[DFT (r2SCAN)] BaBiSbO6 [P-31c]: mean on site force constant (Ba) = 78 N/m, mean on site force constant (Bi) = 491 N/m, mean on site force constant (Sb) = 550 N/m, mean on site force constant (O) = 198 N/m
[hybrid DFT (HSE06)] HgZn3O4 [Pmn21]: electronic permittivity = 4.70, refractive index = 2.17, birefringence = 0.038, reflectance below the gap = 0.136, electronic polarisability = 13.8 Å³ per formula unit
[r2SCAN+SOC] VSnAgO5 [C2/c, no. 15], free carriers (electrons): highest power factor over relaxation time (300 K) = 4.8 ×10¹⁰ W/(m K² s), highest power factor over relaxation time (600 K) = 13 ×10¹⁰ W/(m K² s), highest power factor over relaxation time (900 K) = 20 ×10¹⁰ W/(m K² s)
[r2SCAN+U+rVV10] FeN4H10S2O8 [P-1, no. 2]: mean phonon frequency (Fe) = 196 cm-1, mean phonon frequency (N) = 698 cm-1, mean phonon frequency (H) = 1803 cm-1, mean phonon frequency (S) = 675 cm-1, mean phonon frequency (O) = 496 cm-1
[r2SCAN+SOC] Zn3CdTe4 [P-43m, no. 215], free carriers (electrons): Seebeck coefficient at 300 K (doping 1e+18 per cm³) = -218 μV/K, Seebeck coefficient at 300 K (doping 1e+19 per cm³) = -74 μV/K, Seebeck coefficient at 300 K (doping 1e+20 per cm³) = -26 μV/K
[r2SCAN+SOC] Na5NpO6 [C2/m] (remark: The undoped crystal's own electrons and holes change the coefficient by 10 μV/K or more up to 10¹⁹ per cm³ at 900 K, and the second set's often at heavier doping and lower temperature too. Those values hang on the gap, and on giving electrons and holes the same relaxation time. r2SCAN usually makes a gap too narrow. HSE06 gives these bands a gap of 2.94 eV; The holes are so heavy that they may hop rather than move in bands, which the calculation assumes): undoped conductivity over relaxation time (600 K) = 6.9e-05 ×10¹⁸ per Ω m s, undoped conductivity over relaxation time (900 K) = 0.0032 ×10¹⁸ per Ω m s
[DFT (r2SCAN)] BeLuRbF6 [P21/m, no. 11], at 600 kelvin: frequency below which heat is carried (50%) = 46 cm-1, frequency below which heat is carried (90%) = 246 cm-1
[PBEsol on HSE06 bands+SOC] ferroelectric NbLiO3, free carriers (electrons) (remark: Along at least one direction, the mobility isn't converged; The power factor isn't converged with the carriers' mesh of wavevectors): conductivity mass at 300 K (a) = 1.7 m_e, conductivity mass at 300 K (c) = 1.1 m_e
[DFT (r2SCAN)] PbSr2F6 [Immm, no. 71]: rms displacement along one axis at 0 K (Sr) = 0.040 Å, rms displacement along one axis at 0 K (Pb) = 0.034 Å, rms displacement along one axis at 0 K (F) = 0.066 Å
[r2SCAN+rVV10] KYGeS4 [P21], at 600 K: frequency below which heat is carried in 100 nm grains (50%) = 41 cm-1, frequency below which heat is carried in 100 nm grains (90%) = 171 cm-1
[DFT (r2SCAN)] SnAuYS3 [Pnma, no. 62], at 600 kelvin: median free path (heat carriers) = 12 nm, median speed (heat carriers) = 1.7 km/s, median lifetime (heat carriers) = 7.0 ps
[r2SCAN+U and HSE06] Co3(AsO4)2 [P21/c]: strongest infrared line = 717 cm-1, strongest infrared line's intensity = 1011 km/mol, total infrared intensity = 7263 km/mol, highest polar longitudinal frequency = 919 cm-1
[HSE06+SOC] AgP3S6 [P2/c], electrons: Seebeck coefficient at 900 K (doping 1e+18 per cm³) = -741 μV/K, Seebeck coefficient at 900 K (doping 1e+19 per cm³) = -543 μV/K, Seebeck coefficient at 900 K (doping 1e+20 per cm³) = -346 μV/K, Seebeck coefficient at 900 K (doping 1e+21 per cm³) = -159 μV/K
[DFT (r2SCAN)] In3Ni2 [P-3m1, no. 164], at 600 kelvin (remark: metallic, and in good metals electrons carry most of the heat; by r2SCAN, their part is 100 W/(m K) at 300 K; the lattice part leaves out scattering by electrons, so may be too high): lattice thermal conductivity = 1.7 W/(m K), isotopically pure lattice thermal conductivity = 1.7 W/(m K), lattice thermal conductivity in 100 nm grains = 1.4 W/(m K), lattice thermal diffusivity = 0.72 mm²/s, isochoric heat capacity = 2.33 MJ/(m³ K), heat capacity weighted anharmonic linewidth percent of frequency = 5.8
[DFT (r2SCAN)] WGdO4Cl [C2/m, no. 12]: energy of formation = -2.81 eV per atom
[DFT (r2SCAN)] GaGdGe2O7 [P21/c, no. 14], at 600 kelvin: lattice thermal conductivity (a) = 2.2 W/(m K), lattice thermal conductivity (b) = 2.9 W/(m K), lattice thermal conductivity (c) = 2.3 W/(m K)
[r2SCAN+rVV10] MgSb2S4 [C2/m, no. 12], at 300 kelvin: lattice thermal conductivity within one 100 nm grain (a) = 1.4 W/(m K), lattice thermal conductivity within one 100 nm grain (b) = 4.8 W/(m K), lattice thermal conductivity within one 100 nm grain (c) = 0.97 W/(m K)
[DFT (r2SCAN)] ZnSrB2O5 [C2, no. 5] (remark: signs depend on the cell's orientation): piezoelectric strain coefficient (d14) = -3.4 pC/N, piezoelectric strain coefficient (d16) = 1.0 pC/N, piezoelectric strain coefficient (d21) = -1.5 pC/N, piezoelectric strain coefficient (d22) = -5.1 pC/N, piezoelectric strain coefficient (d23) = 4.3 pC/N, piezoelectric strain coefficient (d25) = -4.2 pC/N
[r2SCAN+SOC] C10H6CaN4O4 [I41/amd, no. 141], free carriers (electrons): Seebeck coefficient at 300 K (doping 1e+18 per cm³) = -706 μV/K, Seebeck coefficient at 300 K (doping 1e+19 per cm³) = -508 μV/K, Seebeck coefficient at 300 K (doping 1e+20 per cm³) = -310 μV/K, Seebeck coefficient at 300 K (doping 1e+21 per cm³) = -112 μV/K
[DFT (r2SCAN)] Au2AgMg [I4/mmm, no. 139]: phonon energy below which half of the resistivity at 77 K lies = 8.0 meV
[r2SCAN+rVV10 and r2SCAN] In5CuSe8 [P-42m, no. 111]: electron Frohlich coupling = 0.334, electron polaron binding = 7.0 meV, electron polaron mass = 0.12 m_e, mean longitudinal polar phonon = 21 meV
[HSE06+SOC] CdMg4Te5 [P3m1, no. 156], holes: Seebeck coefficient at 300 K (doping 1e+18 per cm³) = 353 μV/K, Seebeck coefficient at 300 K (doping 1e+19 per cm³) = 164 μV/K, Seebeck coefficient at 300 K (doping 1e+20 per cm³) = 61 μV/K, Seebeck coefficient at 300 K (doping 1e+21 per cm³) = 25 μV/K
[DFT (r2SCAN)] Sc2O2BrCl [Pmm2]: rms displacement along one axis (Br, 0 K) = 5.2 pm, rms displacement along one axis (Br, 300 K) = 14.5 pm
[DFT (r2SCAN)] CaCN2 [R-3m, no. 166], at 600 kelvin: lattice thermal conductivity = 5.6 W/(m K), isotopically pure lattice thermal conductivity = 5.6 W/(m K), lattice thermal conductivity in 100 nm grains = 4.9 W/(m K), lattice thermal diffusivity = 2.3 mm²/s, isochoric heat capacity = 2.39 MJ/(m³ K), heat capacity weighted anharmonic linewidth percent of frequency = 4.6